{"formula": "α-cristobalite SiO2(101) with 4.9 single silanols per nm²", "case": "surface O atom (bonded to H and Si, and to Hf of the adsorbate; donating an H bond to O; level with the adsorbate-free surface's top heavy atom) beside intact adsorbed HfI4, coverage 0.61 per nm²", "xc": "PBEsol ΔSCF on r2SCAN+rVV10 geometries", "remark": "its lab check passed, but had no case like this", "binding energy Eb of the oxygen 1s level with respect to the vacuum level of the surface without adsorbates (calibrated to one measured line) [eV]": 539.00, "O 1s chemical shift referenced to the substrate's own O 1s line [eV]": 1.06}
{"formula": "amorphous HfO2 surface with OH at an areal density of 6.7 nm⁻²", "case": "surface O atom (bonded to 2 H and Hf; donating an H bond to O; 1.2 Å below the adsorbate-free surface's top heavy atom) beside reacted Si(nPr)Cl3 (split into C3H7Cl2Si (on O) and Cl (on Hf)), adsorption density 0.84 nm⁻²", "xc": "r2SCAN ΔSCF on r2SCAN+rVV10 geometries", "remark": "its lab check passed, but had no case like this; one small patch, and a learned potential made the glass; other products may be lower", "binding energy Eb of the oxygen 1s level with respect to the vacuum level of the surface without adsorbates (calibrated to one measured line) [eV]": 538.16, "O 1s chemical shift referenced to the substrate's own O 1s line [eV]": 3.81, "initial-state O 1s chemical shift referenced to the substrate signal [eV]": 2.14, "O 1s final-state shift vs. the substrate line [eV]": 1.67}